KNa2O2H in I4mm, K self-interstitial, optimal growth conditions for forming the defect by r2SCAN with HSE06 band edges -> defect formation energy E^f for a mid-gap Fermi level 1.05 eV
Ba2TiSnO6 in Fm-3m, Fe on Sn's site, in the growth that favours it most by r2SCAN with HSE06 band edges (remark: further charges may be stable) -> defect formation energy E^f for a mid-gap Fermi level 0.05 eV
Zn4SeS3 in R3m, substitutional Gd on the Zn site, at (0, 0, 0.75) on Wyckoff site 3a, growth optimized to form this defect by r2SCAN with HSE06 band edges -> defect formation energy E^f for a mid-gap Fermi level 1.35 eV
kermesite (Sb2OS2) in P-1, V on Sb's site, site 2i at 0.04 0.67 0.13, in the growth that favours it most by r2SCAN+rVV10 with HSE06 band edges (remark: further charges may be stable) -> defect formation energy E^f for a mid-gap Fermi level 1.46 eV
VMg2N3 in Cmc2_1, vanadium-on-Mg antisite defect, optimal growth conditions for forming the defect by r2SCAN with HSE06 band edges (remark: further charges may be stable) -> defect formation energy E^f for a mid-gap Fermi level 0.38 eV
AlGaO3 in R32, substitutional Mg on the Ga site, optimal growth conditions for forming the defect by r2SCAN with HSE06 band edges (remark: further charges may be stable) -> defect formation energy E^f for a mid-gap Fermi level 0.37 eV
Mg4TiN4 in P-1, interstitial Ti, in the growth that favours it most by r2SCAN with HSE06 band edges (remark: further charges may be stable) -> defect formation energy E^f for a mid-gap Fermi level 2.32 eV
Nb3Sc11O24 in P1, substitutional Mg on the Sc site, at (0.02, 0.8, 0.68) on Wyckoff site 1a, growth optimized to form this defect by r2SCAN with HSE06 band edges -> defect formation energy E^f for a mid-gap Fermi level 0.38 eV
GaInZnO4 in R3m, substitutional Ba on the Zn site, optimal growth conditions for forming the defect by r2SCAN with HSE06 band edges -> defect formation energy E^f for a mid-gap Fermi level 2.54 eV
Pb4ZrTi3O12 in I4mm, Al on Zr's site, in the growth that favours it most by r2SCAN with HSE06 band edges (remark: further charges may be stable) -> defect formation energy E^f for a mid-gap Fermi level -0.13 eV
olivine-type Ca2GeO4, substitutional Al on the Ge site, optimal growth conditions for forming the defect by r2SCAN with HSE06 band edges -> defect formation energy E^f for a mid-gap Fermi level 0.47 eV
Ga4SiO8 in C2/m, substitutional Mg on the Ga site, most favourable growth environment for this defect, position 4i, (x, y, z) = (0.24, 0, 0.64) by r2SCAN with HSE06 band edges (remark: further charges may be stable) -> defect formation energy E^f for a mid-gap Fermi level 0.71 eV
Ba5Si2N6 in P212121, interstitial H, in equilibrium with the phases into which the crystal would decompose by r2SCAN with HSE06 band edges (remark: further charges may be stable) -> defect formation energy E^f for a mid-gap Fermi level 0.41 eV
Sn2BaO3 in C2/c, substitutional La on the Ba site, optimal growth conditions for forming the defect by r2SCAN with HSE06 band edges (remark: further charges may be stable) -> defect formation energy E^f for a mid-gap Fermi level 0.60 eV
PbNa4O4 in P-1, substitutional Mn on the Pb site, optimal growth conditions for forming the defect by r2SCAN with HSE06 band edges (remark: further charges may be stable) -> defect formation energy E^f for a mid-gap Fermi level -1.16 eV
BaGe4O9 in P321, Ge self-interstitial, optimal growth conditions for forming the defect by r2SCAN with HSE06 band edges -> defect formation energy E^f for a mid-gap Fermi level 1.06 eV
Te2SeO7 in Pmn21, Sn on Te's site, in equilibrium with the phases into which the crystal would decompose by r2SCAN+rVV10 with HSE06 band edges (remark: further charges may be stable) -> defect formation energy E^f for a mid-gap Fermi level 1.04 eV
MgB12C2 in Imma, interstitial H atom, optimal growth conditions for forming the defect by r2SCAN with HSE06 band edges -> defect formation energy E^f for a mid-gap Fermi level 2.00 eV
Ca2ZnO3 in Cmc21, Cl on O's site, site 8b at 0.15 0.18 0.51, in the growth that favours it most by r2SCAN with HSE06 band edges (remark: further charges may be stable) -> defect formation energy E^f for a mid-gap Fermi level 0.76 eV
Zn2SiO4-III, substitutional Eu on the Zn site, optimal growth conditions for forming the defect by r2SCAN with HSE06 band edges -> defect formation energy E^f for a mid-gap Fermi level 0.81 eV
Bi3SbO7 in P-1, substitutional Cr on the Sb site, at (0, 0, 0) on Wyckoff site 1a, growth optimized to form this defect by r2SCAN with HSE06 band edges -> defect formation energy E^f for a mid-gap Fermi level 0.68 eV
tri-α-PbO2-type Ta2ZnO6, substitutional W on the Ta site, 4c site at fractional coordinates (0, 0.44, 0.25), growth optimized for forming this defect by r2SCAN with HSE06 band edges -> defect formation energy E^f for a mid-gap Fermi level -0.95 eV
Mo3InLiO8 in P3m1, In-on-Li antisite defect, optimal growth conditions for forming the defect by r2SCAN with HSE06 band edges (remark: further charges may be stable) -> defect formation energy E^f for a mid-gap Fermi level 1.32 eV
BiZn2VO6 in P-1, Si on V's site, in the growth that favours it most by r2SCAN with HSE06 band edges (remark: further charges may be stable) -> defect formation energy E^f for a mid-gap Fermi level 0.57 eV